Compound & Method & Remark & Thermochemical reaction threshold ΔE(0 K) [eV] \\
\hline
dissociative attachment of a free electron to TaF(NH2) (gas phase, products Ta(NH2)⁻ and F) & ωB97M-V//ωB97X-D3(BJ) & not checked against measurements; a ground state's spin is unsure & 6.38 \\
the gas-phase dissociative ionization e⁻ + InMeI → InI + CH3⁺ + 2 e⁻ & PBE0-D3(BJ)//ωB97X-D3(BJ) & not checked against measurements & 10.68 \\